Calculated properties

[ωB97M-V//ωB97X-D3(BJ)] gas-phase dissociative ionization e⁻ + TeMe(CF3) → TeMe + CF3⁺ + 2 e⁻ (remark: not checked against measurements): reaction threshold energy from thermochemistry at 0 K = 11.18 eV
[ωB97M-V//ωB97X-D3(BJ)] gas-phase dissociative ionization e⁻ + GeMeF → GeMe⁺ + F + 2 e⁻ (remark: not checked against measurements): reaction threshold energy from thermochemistry at 0 K = 12.35 eV
[r²SCAN-D4//ωB97X-D3(BJ)] gas-phase reaction e + SnBrI₂ → SnI₂⁺ + Br + 2e with rearrangement of the fragment ion (remark: not checked against measurements): reaction threshold energy from thermochemistry at 0 K = 10.44 eV
[CCSD(T)//ωB97X-D3(BJ)] the gas-phase dissociative electron attachment e⁻ + InMe2(SH) → InMe2⁻ + SH (remark: not checked against measurements): reaction threshold energy from thermochemistry at 0 K = 2.10 eV
[CCSD(T)//ωB97X-D3(BJ)] dissociation of an isolated CF₂Cl₂ molecule into CF₂Cl and Cl⁻ upon capture of a free electron (remark: not checked against measurements): reaction threshold energy from thermochemistry at 0 K = -0.08 eV
[ωB97M-V//ωB97X-D3(BJ)] dissociation of an isolated WH₂Cl molecule into WH₂ and Cl⁻ upon capture of a free electron (remark: not checked against measurements): reaction threshold energy from thermochemistry at 0 K = 0.93 eV
[B2GP-PLYP-D3(BJ)//ωB97X-D3(BJ)] O⁺ fragment ion production via e⁻ + LuOCl → LuCl + O⁺ + 2e⁻ in the gas phase (remark: not checked against measurements): reaction threshold energy from thermochemistry at 0 K = 19.14 eV
[PBE0-D3(BJ)//ωB97X-D3(BJ)] the gas-phase ion-pair formation e⁻ + SiH2Ph → SiH2⁻ + Ph⁺ + e⁻ (remark: not checked against measurements): reaction threshold energy from thermochemistry at 0 K = 10.41 eV
[CCSD(T)//ωB97X-D3(BJ)] dissociation of an isolated CHFCl molecule into CFCl and H⁻ upon capture of a free electron (remark: not checked against measurements): reaction threshold energy from thermochemistry at 0 K = 2.45 eV
[ωB97M-V//ωB97X-D3(BJ)] gas-phase electron–LaOCl collision process yielding the LaCl⁺ fragment ion, a neutral O atom and 2 free electrons (remark: not checked against measurements): reaction threshold energy from thermochemistry at 0 K = 13.23 eV
[r²SCAN-D4//ωB97X-D3(BJ)] dissociative (e,2e) ionization of gas-phase B(CO) to CO⁺ and neutral B (remark: not checked against measurements): reaction threshold energy from thermochemistry at 0 K = 15.75 eV
[ωB97M-V//ωB97X-D3(BJ)] the gas-phase dissociative ionization e⁻ + Al(CH2Ph)Cl2 → Al(CH2Ph)Cl + Cl⁺ + 2 e⁻ (remark: not checked against measurements): reaction threshold energy from thermochemistry at 0 K = 18.12 eV